Computed values

At the r2SCAN+rVV10 on rescaled rev-vdW-DF2 geometries level, H at a subsurface interstitial site of the C54-phase TiSi₂(131) surface terminated by both Si and Ti (axes a < b < c, the most weakly bound atom of an adsorbed layer of 9.5 H atoms/nm² (7 per cell), with the others left on the surface, most stable site up to 2.15 Å deep) (remark: the same calculation in rev-vdW-DF2 missed its lab check on pure metals) shows an energy relative to the adsorbed state H* of 0.74 eV. At the r2SCAN+rVV10 level, a shorted capacitor of wurtzite AlN (0001) between Ti-ended TiN(111) electrodes (8 cation planes thick, rock-salt TiN strained to fit the film, abrupt single-domain model, with 1/3 N added for each outermost cation at its top interface, polarized away from the top interface, planes counted from the interface that the polarization points away from) (remark: not checked against measurements) shows a cation ⟨q_Bader⟩ in cation layer 1 of 2.40 e, a cation ⟨q_Bader⟩ in cation layer 2 of 2.39 e, a cation ⟨q_Bader⟩ in cation layer 3 of 2.40 e, a cation ⟨q_Bader⟩ in cation layer 4 of 2.40 e, a cation ⟨q_Bader⟩ in cation layer 5 of 2.40 e and a cation ⟨q_Bader⟩ in cation layer 6 of 2.40 e. According to HSE06-D3(BJ)//r2SCAN+rVV10, the reaction Hf* + 4 F* + 3 CH3COOH(g) → Hf vacancy + HfF(CH3COO)3(g) + 3 HF(g) at a top Hf atom (originally bonded to 6 F; already out on the surface, 6.3 Å from its lattice site) on fluorinated m-HfO₂(1̄11) with 18.3 F/nm² (rebuilt surface geometry, in-plane cell area 1.31 nm²) (remark: r2SCAN+rVV10 missed its lab check on which materials etch; the last uptake includes an O atom's return to its site; the surface has many rebuilt forms, and lower ones may exist; the surface is metastable, as it has a lower form) has an overall energy of reaction per atom etched of 2.63 eV. According to DFT (r2SCAN), an In atom (neighbours O at 2.06, 2.10, 2.11, 2.11 and 2.28 Å; nearest metal Zn at 2.99 Å; 2.26 Å from the defect) at an O vacancy (charge +2; the missing O was bonded to 4 In; nearest metals In at 2.3 Å, In at 2.5 Å, In at 2.6 Å, Zn at 3.2 Å and In at 3.4 Å) in amorphous 4:2:3 indium-gallium-zinc oxide (remark: such values missed their lab check, which had only other elements; a learned potential made the glass) has a ¹¹⁵In nuclear quadrupole coupling constant (C_Q) of 211 MHz and an EFG asymmetry parameter η of 0.17.